First-principles data

* a-SiO₂ (4.1 OH/nm²), band of the rock of CH3 bonded to Si (mixed with the motion of the slab's own bonds; the 2nd highest in wavenumber of 3 such; 3 modes per cell) at the reacting site after the step O-H* + SiMe3(NC4H8) → O-SiMe2(NC4H8)* + CH4, in-plane cell area of 1.5 nm²: rev-vdW-DF2 (remark: such values missed their lab check in r2SCAN+rVV10; one small patch, and a learned potential made the glass; the product may have lower forms) mean harmonic wavenumber weighted by IR intensity 727 cm-1
* monoclinic HfO₂, (Va_O + Nb_Hf) complex, charge +2, spin 1/2, on the O site with 3 Hf at a mean 2.08 Å, about C1 symmetry, nucleus: Nb with 6 O at 1.92 to 2.24 Å, part of the defect and with the most spin: r2SCAN on HSE06 geometries (remark: transition-metal guests' couplings missed their lab check; the orbital term is left out, and may be large; in a test radical the isotropic part was over 25% off the all-electron value) anisotropic hyperfine constant b of ⁹³Nb (A∥ = a + 2b) 49.8 MHz